DFT results

Crystal, Symmetry, System, Functional, Temperature of its mean structure's first change of symmetry in dynamics under a universal potential [K]
Cs3GeI3Br2, Amm2, temperature: 400, "PET-MAD, by heating in classical dynamics", 262